{"compound": "Ca3SnSe4", "space_group": "P4/mmm", "system": "biaxial ε_∥ = -1.6%, (001) plane", "method": "PBEsol", "V/N [A^3/atom]": 25.0}
{"compound": "La2ScAlO6", "space_group": "P-6m2", "method": "r²SCAN", "static relative permittivity": 25.4}
{"compound": "RbAlSi", "space_group": "P63/mmc", "method": "r²SCAN", "V/N [A^3/atom]": 30.4}
{"compound": "Ag3AuO2", "space_group": "R-3m", "method": "r²SCAN", "calculated smallest valence-to-conduction band gap at the same k-point [eV]": 0.670}
{"compound": "Ru5Ni", "space_group": "P4/mmm", "method": "HSE06", "lowest q = 0 optical phonon frequency ν_opt (minus sign if imaginary) [1/cm]": 113.7}
{"compound": "L12 CrPt3", "system": "biaxial ε_∥ = +0.75%, (001) plane", "method": "r²SCAN", "remark": "without LO-TO splitting", "highest-frequency Γ mode without LO–TO splitting [1/cm]": 209}
{"compound": "RbLuTe2", "space_group": "R-3m", "method": "AM05", "electron band mass [m_0]": 0.42}
{"compound": "YIn4N5", "space_group": "I-4m2", "method": "HISS", "calculated smallest valence-to-conduction band gap at the same k-point [eV]": 1.828}
{"compound": "BeHgS2", "space_group": "Pmc21", "method": "HSE06", "calculated energy gap [eV]": 2.16}
{"compound": "Ir2AuZn3", "space_group": "P4/mmm", "method": "HSE06", "V/N [A^3/atom]": 14.3}
{"compound": "Mg4AuCu3", "space_group": "P4/mmm", "method": "LDA", "formation energy [eV atom⁻¹]": -0.22}
{"compound": "FrNa2TaO4", "space_group": "I-42m", "method": "r²SCAN", "lowest q = 0 optical phonon frequency ν_opt (minus sign if imaginary) [1/cm]": 71.36}